First-principles data

PBE predicts that Ni4AgCuSn2 in R-3m (+1.5% biaxial strain in the (10-10) plane) has a strain normal to the (10-10) plane of -1.862 %.